Simulation summary

product complex of the gas-phase ligand exchange Ru(acac)2(CO)2 + Al(CH3)3 → Ru(acac)(CH3)(CO)2 + Al(acac)(CH3)2, singlet; acac: acetylacetonate / ωB97X-D3(BJ) / Ru–O distance (bond broken in the reaction) 2.25 Å / Ru–O Mayer BO (bond cleaved in the reaction) 0.15 / Al–C distance (bond broken in the reaction) 3.56 Å / Al–C Mayer BO (bond cleaved in the reaction) 0.02 / r_Ru–C (bond formed during the reaction) 2.08 Å / Mayer bond order (MBO) of the Ru–C bond created during the reaction 1.05
the transition state of the gas-phase protolysis Ru(acac)2(CO)2 + H2O2 → Ru(acac)(OOH)(CO)2 + Hacac, singlet path; Hacac: acetylacetone (enol), acac: acetylacetonate / ωB97X-D3(BJ) / breaking Ru–O bond length 2.06 Å / Ru-O Mayer bond order (breaking bond) 0.46 / breaking H–O bond length 1.35 Å / H-O Mayer bond order (breaking bond) 0.32 / forming Ru–O bond length 2.07 Å / Mayer bond order of the incipient Ru···O bond 0.52